First-principles data

| Compound | System | Method | Remark | Shortest P-Rh distance from the solute [Å] | Shortest P-O distance from the solute [Å] | Shortest P-Al distance from the solute [Å] | Bader charge of the P solute [e] | Voronoi volume of the P solute [Å³] |
|---|---|---|---|---|---|---|---|---|
| P at the Rh/α-Al2O3 coincidence phase boundary, (111) plane of Rh against the Al-terminated (0001) plane of α-Al2O3 | solute at its lowest-energy site, one per 0.75 nm², with Al2O3 strained -2.2% and -2.2% to fit a 3:1 surface-cell match at 30° rotation | r2SCAN meta-GGA | an idealized interface, with no sites tried inside the Al2O3; the host has moments that may be an artifact | 2.33 | 2.87 | 2.88 | -0.05 | 13.0 |